Calculated properties

When a (001)-oriented In2 Mg1 Zr1 surface (I4/mmm) is calculated with r²SCAN (remark: on the ZrIn side of (001), next to Zr), the barrier to splitting adsorbed H2 in r2SCAN is 0.54 eV, the barrier to splitting gaseous H2 in r2SCAN is 0.168 eV, the energy of H2's fragments side by side in r2SCAN is -0.29 eV and the transition-state energy for splitting H2 in r2SCAN is 0.17 eV. We ran r²SCAN+U+rVV10 on Cl2 Ni1 O8 (R-3) and found that its calculated least direct gap is 4.33 eV. We ran HSE06 on Al1 I1 Te1 (P21/c) and found that its calculated band gap is 3.45 eV. We ran r²SCAN on olivine Cd2GeO4 and found that its energy of a vacancy of O in a face is 2.83 eV. We ran r²SCAN on a (31-1)-oriented Ag8 Fe1 Ge3 Hg4 O16 surface (C2) and found that its surface energy is 0.46 J/m². When B1 N1 Zr4 (Imma) (face: (1 1 0)) is calculated with PBEsol, the surface energy of the lowest termination of (110) is 1.82 J/m² and the work function of the lowest termination of (110) is 3.67 eV. When C5 Zr6 (C2/m) is calculated with r²SCAN, the bulk modulus is 192 GPa. We ran r²SCAN+U on Fe2 Mg1 O24 P6 Sr1 Ti2 (R3) and found that its density is 3.23 g/cm³ and its energy above competing phases is 30 meV/atom. We ran r²SCAN on the (101) surface of MgAl2Te4 (I-4) (remark: may be polar) and found that its surface energy is 0.41 J/m². When Cd3 S4 Zn1 (P-43m) is calculated with r²SCAN+rVV10, without spin-orbit coupling, over all directions, the electron effective mass is 0.17 electron masses. We ran r²SCAN+rVV10 on V(Te)^{0} in Bi2 Pb5 Te8 (P-3m1) (Te-rich limit) and found that its formation energy is 1.95 eV. When B8O (Cm) is calculated with r²SCAN+rVV10, the bulk modulus is 218 GPa. We ran r²SCAN0 on Y16FeW7O48 (P1) (remark: the magnetic order is undecided) and found that its magnetic moment is 0.06 μB per atom. We ran r²SCAN on a (0001)-oriented Cu3 Ga1 Nb2 surface (P63/mmc) and found that its surface energy is 1.95 J/m². We ran r²SCAN on Cd1 Cu2 O4 (I41/a) and found that its calculated band gap is 0.60 eV. When Ag2MgGeSe4 (Pc) is calculated with r²SCAN+rVV10, the density is 5.13 g/cm³, the energy above competing phases is 27 meV/atom and the cohesive energy is 3.40 eV/atom. We ran r²SCAN on Mg8 Pd1 Pt2 (Immm) and found that its magnetic moment is 0.00 μB per atom. We ran r²SCAN+rVV10 on Bi3 Pb1 S6 (Cmc21) and found that its density is 6.64 g/cm³, its energy above competing phases is 139 meV/atom, its cohesive energy is 3.26 eV/atom and its states at Fermi level is 0.16 per eV per atom. When NiAsO3 (P-31m) is calculated with r²SCAN+U+rVV10, the shear modulus is 50 GPa and the Young's modulus is 131 GPa. When the (101) surface of tetragonal WSi2 (I4/mmm) is calculated with r²SCAN, the adsorption energy of whole CO2 in r2SCAN is -0.54 eV. We ran r²SCAN+rVV10 on V(Te)^{0} in K6 Mn1 Te4 (P63mc) (Te-rich limit) and found that its formation energy is 4.16 eV. We ran r²SCAN+D4 on the (100) surface of V2O2(OH)3 (Cm) (remark: may be polar) and found that its surface energy is 0.91 J/m². We ran HSE06 on La36 Mo5 O72 S1 (P-1) and found that its calculated band gap with spin-orbit coupling is 3.26 eV. We ran r²SCAN on Se(i) in Ge1 Nb5 (Cmmm) (remark: with the framework broken) and found that its binding energy of one added Se atom is -1.68 eV.